Simulation summary

When MnSnF6 [P-1] is calculated with r2SCAN, the energy of formation is -2.82 eV/atom. When HfZrTi2N4 [Pmmm] is calculated with MS1 (remark: doubtful: it includes the strain energy of another functional's geometry), the energy of formation is -1.72 eV/atom. We ran rVV10 on BiSb3Se4Te2 [R3m] and found that its energy of formation is -0.21 eV/atom. When Al1 Cu2 Ga1 Te4 [No. 82] is calculated with r2SCAN, the energy of formation is -0.39 eV/atom. When RbIrS2 [R-3m] is calculated with r2SCAN, the energy of formation is -0.84 eV/atom. When Be1 S2 Se2 Zn3 [No. 38] is calculated with rSCAN (remark: doubtful: it includes the strain energy of another functional's geometry), the energy of formation is -0.92 eV/atom. When RuCo2Ga [Fm-3m] is calculated with SOGGA, the energy of formation is -0.01 eV/atom. When In1 La2 Si1 [No. 123] is calculated with PBEsol, the energy of formation is -0.56 eV/atom. We ran LDA on Br5 Cs2 Mo1 [No. 123] (remark: not the ground state; doubtful: it includes the strain energy of another functional's geometry) and found that its energy of formation is -1.39 eV/atom. We ran vdW-DF2 on HfIrSn [F-43m] and found that its energy of formation is -0.64 eV/atom. We ran r²SCAN+D3(BJ)-ATM+SOC on As3 Ga2 In3 P2 [No. 160] and found that its energy of formation is -0.37 eV/atom. As measured, Rb2O2 (Immm) has a formation enthalpy of -472 kJ/mol (298 K). We ran GAM on O1 Rb1 [No. 64] (remark: doubtful: it includes the strain energy of another functional's geometry) and found that its energy of formation is -0.81 eV/atom. When Au1 Ba6 Bi3 Cu2 [No. 71] is calculated with HSE06, the energy of formation is -0.74 eV/atom. We ran PBEsol on BaAs2P [C2/m] and found that its energy of formation is -0.65 eV/atom. We ran PBEsol on Be1 S4 Zn3 [No. 156] and found that its energy of formation is -0.86 eV/atom. We ran r²SCAN+D3(BJ) on Hf2 S1 Se1 Te2 [No. 156] and found that its energy of formation is -1.33 eV/atom.